Calculated properties

[r2SCAN meta-GGA] Hf3SnN2 [P63/mmc]: computed band gap = 0.00 eV